Computed values

Crystal, Symmetry, System, Theory, Remark, ΔE_sub [eV]
monoclinic TaNbWCo9, "C2, no. 5", "Ti_{Nb} defect, sublattice concentration 1/4", DFT-PBEsol, doubtful: it relaxed to a cell whose proportions differ from the given one's by over 8%, -0.51
monoclinic AgPd2AuO4, "P2/m, no. 10", "S_{O} defect (3-fold site), sublattice concentration 1/12", TM, doubtful: it includes the strain energy of another functional's geometry, 0.66
Hf3Zn3N, Fd-3m, "Ge substituting for Zn (6-fold site), 1 in 12", DFT-r2SCAN, -, 0.00
ZrTiSn, P4/nmm, "Ta substituting for Zr, 1 in 8", PET-MAD-S 1.6 (machine-learned potential), -, 1.67
triclinic Li2Sn2Se3, "P-1, no. 2", "Ga_{Sn} defect, sublattice concentration 1/10", DFT-PBEsol, -, 0.60
tetragonal ZrInTe, "P4/nmm, no. 129", "P_{Te} defect, sublattice concentration 1/8", SCAN+rVV10, doubtful: it includes the strain energy of another functional's geometry, 0.36
UReB3, P63/mmc, "Zr substituting for U, 1 in 12", DFT-PBEsol, -, -0.22
monoclinic WMo3Se6Te2, "Cm, no. 8", "Bi_{Se} defect (site 1 of 3), sublattice concentration 1/12", r²SCAN+rVV10, -, 2.19
tetragonal Hg2SnSiAs4, "I-4, no. 82", "Al_{Hg} defect (site 2 of 2), sublattice concentration 1/8", DFT-PBEsol, -, -0.24
HfNb2Se6, -, "Sb substituting for Nb in a sheet, 1 in 6", r²SCAN+SOC, doubtful: it includes the strain energy of another functional's geometry, 2.21
tetragonal Ag2CuSnSe4, "I-4, no. 82", "Au_{Cu} defect, sublattice concentration 1/4", DFT (LDA), doubtful: it includes the strain energy of another functional's geometry, 0.69
Y8AuGe5, I-4, "Ga substituting for Ge (site 1 of 2), 1 in 10", DFT-PBEsol, -, 1.12
rhombohedral Sn2SSe, "R3m, no. 160", "In_{Sn} defect (next to 3 S), sublattice concentration 1/14", PET-OMat-S (machine-learned potential), doubtful: it includes the strain energy of another functional's geometry, 0.02
cubic Zr3Al2O, "P4_132, no. 213", "Cl_{O} defect, sublattice concentration 1/4", DFT-PBEsol, -, 3.84
Ca3GeN, Pm-3m, "Si substituting for Ge, 1 in 8", DFT-PBEsol, -, 0.52
monoclinic Na3InP2O8, "C2/m, no. 12", "Se_{O} defect (site 3 of 3), sublattice concentration 1/24", DFT-r2SCAN, -, 4.18
β-ZrSi, -, "Pb_{Si} defect, sublattice concentration 1/12", DFT-r2SCAN, -, 2.58
orthorhombic Ga8P7As, "Fmm2, no. 42", "Si_{Ga} defect (site 4 of 4), sublattice concentration 1/24", r²SCAN+D3(BJ), doubtful, 1.72
tetragonal RhPd6Ni, "P4/mmm, no. 123", "Cu_{Rh} defect, sublattice concentration 1/4", MACE-MPA-0 (machine-learned potential), -, -0.56
purple plague (AuAl2), "Fm-3m, no. 225", "Cd_{Al} defect, sublattice concentration 1/16", rSCAN, doubtful: it includes the strain energy of another functional's geometry, 0.94
trigonal Ta2Nb2W7Mo, "P3m1, no. 156", "Ti_{Nb} defect (14-fold site), sublattice concentration 1/6", DFT-r2SCAN, -, 0.06
rhombohedral Y8CTe3S3, "R-3m, no. 166", "Se_{S} defect, sublattice concentration 1/6", DFT-PBEsol, -, 0.68
MgGa2Te4, I-4, "Cd substituting for Mg, 1 in 5", DFT-r2SCAN, -, 0.88
tetragonal MnFeSi2, "P4/mmm, no. 123", "Co_{Fe} defect, sublattice concentration 1/8", optPBE-vdW, doubtful: it includes the strain energy of another functional's geometry, -0.20